Simulation summary

Ni substituting for Al at the coincidence interface of NiAl(110) with N-terminated wurtzite AlN(000-1), most stable site, one antisite atom per 0.93 nm², matched at 8:11 surface cells, rotated by 12.4°, AlN strained by 3.7% and -2.7% by r2SCAN meta-GGA (remark: an idealized interface, with no sites tried inside the AlN) => Ni antisite to nearest Al separation 2.30 angstrom, d_min(Ni-Ni) from the antisite atom 2.35 angstrom, q_Bader(Ni antisite) -0.71 e, Hirshfeld magnetic moment of the Ni antisite 0.00 Bohr magnetons, Voronoi volume of the Ni antisite 12.6 Å^3